Computed values

According to r2SCAN+D3(BJ), Mo4Se3S5 (space group Cm, no. 8) (biaxially strained by -3.6% in the (100) plane, cell otherwise fixed) has an avg. NN distance r_NN of 2.405 Å, a min. Mo–1NN distance of 2.368 Å and a distance from Mo to its farthest first-shell neighbor of 2.507 Å. According to PET-OMat-S (machine-learned potential), Fe2MnPtNi4 (space group Pmm2) (remark: not the ground state) has a polycrystalline shear modulus in the Voigt-Reuss-Hill approximation of 74.85 GPa, a modulus of elasticity (Hill average) of 193.4 GPa, a VRH Poisson's ratio of 0.292, a longitudinal wave velocity of the polycrystalline aggregate of 4.981 km/s, a polycrystalline shear wave velocity of 2.701 km/s and a θ_D from elastic constants of 391.2 K. At the PET-OMat-S (machine-learned potential) level, Hg2BeTe3 (space group Imm2) (remark: without LO-TO splitting) shows a highest Γ-point phonon frequency of 425 cm⁻¹. At the PET-OMat-S (machine-learned potential) level, Hg3Mg3As2P (space group P-6, no. 174) shows a wavenumber of the lowest-lying optical phonon at the Brillouin zone centre (negative if imaginary) of 31.77 cm⁻¹.